| Compound | Symmetry | Method | Remark | Electronic thermal conductivity by Wiedemann Franz at 300 K [W/(m K)] | Bulk over shear modulus | Longitudinal sound speed [km/s] | Transverse sound speed [km/s] | Mean sound speed [km/s] | Debye temperature [K] | Minimum lattice thermal conductivity [W/(m K)] |
|---|---|---|---|---|---|---|---|---|---|---|
| cubic As₆Ir₇Mg₄ | Im3̄m | DFT-r2SCAN | metallic, and in good metals electrons carry most of the heat | 7.4 | 2.43 | 4.78 | 2.46 | 2.76 | 328 | 0.86 |